Calculated properties

A N atom occupying a C lattice site (site 2 of 8) in trigonal TiSiC2 (P3m1, #156) (1 in every 24 substituted) was studied in DFT-PBEsol, where its total magnetization of the cell equals 1 μ_B and its maximum local spin moment equals 0.087 μ_B. A Ge atom occupying a Ga lattice site in orthorhombic BaLaGaO4 (P2_12_12_1, #19) (1 in every 4 substituted) was studied in DFT-PBEsol, where its total magnetization of the cell equals 1 μ_B and its maximum local spin moment equals 0.343 μ_B. Within DFT-PBEsol, a neutral P vacancy (site 2 of 2) in Al5P2As2Sb (Imm2) (30-atom cell) (remark: doubtful) is found to have a total magnetization of the cell of 0.246 μ_B and a maximum local spin moment of 0.019 μ_B. Within DFT (r2SCAN), a N atom occupying an O lattice site (site 4 of 5) in rhombohedral Mg2Zn3O5 (R3m, #160) (with 20% nitrogen) (remark: doubtful: the moment doesn't fit the electron count, so bands are partly filled on this k-mesh) is found to have a total magnetization of the cell of 0.532 μ_B and a maximum local spin moment of 0.326 μ_B. The neutral Cu interstitial in hexagonal SiO2 (silica) (P6_322, #182) (36-site supercell) was studied in DFT-PBE, where its total magnetization of the cell equals 1 μ_B and its maximum local spin moment equals 0.421 μ_B. A neutral O interstitial in NiO (R-3m) (28-atom cell) was studied in DFT-PBEsol, where its total magnetization of the cell equals 0.001 μ_B and its maximum local spin moment equals 1.219 μ_B. Within DFT-PBEsol, a neutral Cd vacancy defect in trigonal Mg2CdZnO4 (P3m1, #156) (32-site supercell) is found to have a total magnetization of the cell of 2 μ_B and a maximum local spin moment of 0.395 μ_B. Within PBE+D3(BJ), a Cd atom occupying an In lattice site (next to 1 In and 3 Se) in hexagonal In2SeS (P-6m2, #187) (1 in every 16 substituted) (remark: doubtful: the moment doesn't fit the electron count, so bands are partly filled on this k-mesh) is found to have a total magnetization of the cell of 0.555 μ_B and a maximum local spin moment of 0.022 μ_B. Within DFT (LDA), a neutral Al antisite on the As site in zinc blende aluminum arsenide (54-site supercell) (remark: doubtful) is found to have a total magnetization of the cell of 1.979 μ_B. A neutral N vacancy defect (next to 2 In and 4 Sc) in monoclinic Sc2In2AlN5 (C2/m, #12) (30-site supercell) was studied in DFT (r2SCAN) (remark: doubtful), where its total magnetization of the cell equals 0.331 μ_B and its maximum local spin moment equals 0.039 μ_B. A neutral Pb vacancy defect (site 3 of 3) in tetragonal Pb3ZrTi2O9 (P4mm, #99) (30-site supercell) was studied in DFT (LDA) (remark: doubtful), where its total magnetization of the cell equals 0.446 μ_B and its maximum local spin moment equals 0.049 μ_B. Within DFT (r2SCAN), a P atom occupying an O lattice site (site 2 of 3) in epsilon-molybdenum trioxide (1 in every 24 substituted) (remark: doubtful: the moment doesn't fit the electron count, so bands are partly filled on this k-mesh) is found to have a total magnetization of the cell of 0.778 μ_B and a maximum local spin moment of 0.074 μ_B. A neutral Ge antisite on the As site in trigonal Ge2As2Te5 (P-3m1, #164) (36-site supercell) was studied in PBEsol0 (remark: doubtful), where its total magnetization of the cell equals 0.498 μ_B and its maximum local spin moment equals 0.040 μ_B. V substituting for Ti in pre-perovskite PbTiO3 (I4/m) (25% V) was studied in DFT-PBE, where its total magnetization of the cell equals 1 μ_B. Within DFT (LDA), a neutral Mg vacancy defect in orthorhombic MgZnO2 (Pmn2_1, #31) (32-site supercell) is found to have a total magnetization of the cell of 1.999 μ_B and a maximum local spin moment of 0.280 μ_B. Within DFT-PBEsol, a neutral Si vacancy (site 1 of 2) in Mg4SnGeSi2N8 (P1) (32-atom cell) is found to have a total magnetization of the cell of 2 μ_B and a maximum local spin moment of 0.547 μ_B.